Q: What does PBEsol+SOC give for CoNiSi (space group Pnma)?
A: The density of states within about 0.4 eV of the Fermi energy is 0.792 states/eV per atom.

Q: What does r²SCAN+D3(BJ) give for Hg₃Mg₆SeS₅Te₃ (space group P31m) (remark: doubtful: it includes the strain energy of another functional's geometry)?
A: The formation energy referenced to the P3m1 phases of HgMg₂Se₂Te and HgMg₂S₂Te is -1.490 meV per atom.

Q: What does DFT-r2SCAN give for the (10-10) surface of InGeO3 (space group P-31m) (4.6 Å film)?
A: The ionization potential is 5.63 eV.

Q: What does DFT-PBEsol give for a Sn substitutional on As in GaAs (space group P4₂/mnm) (1 in 16)?
A: The calculated electronic gap between occupied and empty levels is 0.000 eV.